DFT results

At the TASK level, intermetallic GdAu$_2$Pb [Fm$\bar{3}$m, cubic] shows a magnetic moment per atom of 1.8 μ_B/atom.

At the LAK level, intermetallic CrPtPdNi [P2/m, monoclinic] (biaxially strained by +1.6% in the (010) plane) shows a magnetic moment per atom of 0.2 μ_B/atom.

At the rev-vdW-DF2 level, FePdSe$_4$ (iron palladium selenide) [C2/m, monoclinic] (120° spin-spiral state) shows a magnetic moment per atom of 0.0 μ_B/atom.

At the DFT (LDA) level, Ca$_4$FeNi$_2$C$_5$ (calcium iron nickel carbide) [C2/m, monoclinic] (biaxially strained by +3% in the (001) plane) (remark: not the ground state) shows a magnetic moment per atom of 0.2 μ_B/atom.

According to hybrid DFT (HSE06), TaNiCo4 [F-43m] (remark: doubtful: the run may have ended in a false, metastable or unconverged electronic or spin state) has a magnetic moment per atom of 1.1 μ_B/atom.

According to HISS, Y$_3$MnAl$_3$SiGe [P$\bar{6}$, hexagonal] (↑↓↑↓ spin stacking of (10$\bar{1}$0) planes) has a magnetic moment per atom of 0.0 μ_B/atom.

At the mBEEF level, intermetallic Co$_7$RhNi$_2$ [P3m1, trigonal] shows a magnetic moment per atom of 1.5 μ_B/atom.

At the hybrid DFT (HSE06) level, MoMnIrGe (molybdenum manganese iridium germanide) [F$\bar{4}$3m, cubic] (remark: doubtful) shows a magnetic moment per atom of 0.5 μ_B/atom.